{"formula": "InMgRh2", "sg": "P4/mmm, tetragonal", "xc": "PET-OMat-S (machine-learned potential)", "lowest optical phonon at the zone centre (negative if imaginary) [cm⁻¹]": 90.42}